formula & space group & case & functional & remark & result & expt. \\
\hline
Nb$_4$W$_2$Mo$_3$ & P$\bar{3}$m1 & - & BLYP & doubtful: the average over energy may be far from the value at the Fermi level itself, and can even change the other way & electronic density of states near the Fermi level (within about 0.4 eV) 0.572 states/eV per atom & - \\
Zr5CN4 & Immm & (010) surface, 6.9 Å film & DFT (r2SCAN) & doubtful & electronic density of states near the Fermi level (within about 0.2 eV) 0.236 states/eV per atom & - \\
GaN & P4$_2$/mnm & - & GW (G0W0@r2SCAN) & - & computed largest eigenvalue gap in the neighborhood of the Fermi level 3.247 eV; computed HOMO-LUMO gap 3.247 eV & GaN (hexagonal, P63mc): band gap = 3.4 eV \\
Ni$_2$B(001) & Pnma & 12.5 Å thick film & r2SCAN+rVV10 & - & electronic density of states near the Fermi level (within about 0.2 eV) 0.573 states/eV per atom & - \\
Ti$_4$CoSn(101) & P4/mcc & 4.0 Å thick film & DFT-PBEsol & - & vacuum work function 4.2 eV & - \\
Ru$_5$RhPt$_2$(11$\bar{2}$0) & P3m1 & 5.4 Å thick film & r2SCAN+SOC & - & vacuum work function 4.7 eV & - \\
Ag$_2$ZnSiO$_4$ & Pc & Na dopant on an Ag site (NaAg) (site 2 of 2), 1 out of 8 & r2SCANh & - & computed largest eigenvalue gap in the neighborhood of the Fermi level 2.078 eV; computed HOMO-LUMO gap 2.078 eV & - \\
MoMn$_2$B$_4$(100) & Immm & 7.5 Å thick film & DFT-PBEsol & - & mean distance to the closest neighbouring atom 1.934 Å; distance between the top and bottom atomic planes of the slab 6.028 Å; shortest interatomic distance 1.706 Å & - \\
Mo$_3$Co$_2$PtAl$_2$ & Pm & neutral Al vacancy defect (VAl) (12-fold site), 32 atoms/cell & DFT-PBEsol & - & electronic density of states near the Fermi level (within about 0.4 eV) 0.962 states/eV per atom; spin polarisation near the Fermi level -8.32 %; total spin magnetic moment of the cell 2.056 Bohr magnetons; highest spin moment of any atom 0.721 Bohr magnetons & - \\
B2 PdCu & - & - & N12 & doubtful: the average over energy may be far from the value at the Fermi level itself, and can even change the other way & electronic density of states near the Fermi level (within about 0.4 eV) 1.063 states/eV per atom & - \\
Ir$_2$RhCo$_4$Ni & P4/mmm & neutral Ir vacancy defect (VIr) (next to 8 Co and 4 Ni), 32 atoms/cell & DFT (LDA) & - & electronic density of states near the Fermi level (within about 0.4 eV) 1.661 states/eV per atom; spin polarisation near the Fermi level -15.50 %; total spin magnetic moment of the cell 27.08 Bohr magnetons; highest spin moment of any atom 1.530 Bohr magnetons & - \\
Cs₃RbK₂Sb₂(112̄0) surface & No. 156 & 6.1 Å thick film & DFT-PBEsol & - & ionization energy 1.9 eV & - \\
TiPd$_2$Zn$_3$ & P4mm & - & PBEsol+DMFT & - & largest persistent d-electron local moment in the paramagnet 0.481 Bohr magnetons; highest instantaneous on-site magnetic moment of the d electrons 1.757 Bohr magnetons & - \\
WMo$_4$Se$_{10}$ & Cm & - & r2SCAN+SOC & - & directional harmonic mean hole mass ⟨1/m$_h$*⟩⁻¹ 0.867 mₑ & - \\
Cs$_2$PuO$_2$Cl$_4$(001) & C2/m & 17.7 Å thick film & hybrid DFT (HSE06) & - & EA 4.7 eV & - \\
Rh$_2$NiGa$_3$(110) & P4/mmm & 8.5 Å thick film & HSE12+SOC & - & electronic density of states near the Fermi level (within about 0.2 eV) 0.225 states/eV per atom & - \\
Al$_6$P$_5$Sb & C2 & Ge dopant on a Sb site (GeSb), 1 out of 4 & PBEsol+D3(BJ) & doubtful: it includes the strain energy of another functional's geometry & substitution energy E$_{sub}$ 0.9 eV & - \\
Ta$_4$Al$_2$CN(11$\bar{2}$0) & P$\bar{3}$m1 & 4.5 Å thick film & r2SCAN+SOC & - & vacuum work function 3.8 eV & - \\
Pt$_3$S$_4$Te$_2$ & C2/m & - & DFT-PBEsol & without LO-TO splitting & maximum zone-center phonon frequency (no LO-TO splitting) 324 cm⁻¹ & - \\
SrCuO$_2$ & Cmcm & N dopant on an O site (NO) (3-fold site), 1 out of 16 & DFT (r2SCAN) & - & substitution energy E$_{sub}$ 3.5 eV & - \\
Nb5Bi & C2/m & - & TASK & - & electronic density of states near the Fermi level (within about 0.4 eV) 0.693 states/eV per atom & - \\
MgCd$_6$ZnSe$_8$ & I$\bar{4}$m2 & S dopant on a Se site (SSe) (next to 3 Cd and 1 Mg), 1 out of 16 & mBEEF & doubtful: it includes the strain energy of another functional's geometry & substitution energy E$_{sub}$ -0.2 eV & - \\
Ni2InTe & Pbcm & (100) surface, 7.9 Å film & DFT (r2SCAN) & doubtful & electronic density of states near the Fermi level (within about 0.2 eV) 0.641 states/eV per atom & - \\
Zr$_4$N$_3$ & I4/mmm & neutral interstitial O (O$_{\mathrm{i}}$), 35 atoms/cell & DFT-PBEsol & - & electronic density of states near the Fermi level (within about 0.4 eV) 0.419 states/eV per atom & - \\
Sr$_2$CuSi & R3m & neutral Si vacancy defect (VSi), 28 atoms/cell & optB88-vdW & - & electronic density of states near the Fermi level (within about 0.4 eV) 0.619 states/eV per atom & - \\
CeRuAsO(101) & P4/nmm & 10.8 Å thick film & PBEsol+SOC & - & net spin moment 0.1 μB per atom & - \\
Pt$_2$CuIn$_4$(11$\bar{2}$0) & R$\bar{3}$m & 10.7 Å thick film & MS0 & - & electronic density of states near the Fermi level (within about 0.2 eV) 0.458 states/eV per atom & - \\
güggenite (MgCu$_2$O$_3$) & - & Fe dopant on a Mg site (FeMg), 1 out of 8 & DFT (r2SCAN) & - & spin polarisation near the Fermi level -25.57 %; total spin magnetic moment of the cell 1.962 Bohr magnetons; highest spin moment of any atom 3.946 Bohr magnetons & - \\
AgZnVO$_4$(100) & I$\bar{4}$ & 5.1 Å thick film & DFT-PBEsol & - & EA 4.6 eV & - \\
Co$_8$N & Fm$\bar{3}$m & - & DFT (r2SCAN) & - & electronic density of states near the Fermi level (within about 0.4 eV) 0.831 states/eV per atom; spin polarisation near the Fermi level -67.11 %; highest spin moment of any atom 2.084 Bohr magnetons & - \\
Ca$_3$Pd$_2$Sn$_3$(010) & C2/m & 11.5 Å thick film & DFT-PBEsol & - & electronic density of states near the Fermi level (within about 0.2 eV) 0.590 states/eV per atom & - \\
B$_5$PAs$_2$Sb$_2$ & Imm2 & - & hybrid DFT (HSE06) & - & computed VBM–CBM gap 1.1 eV & - \\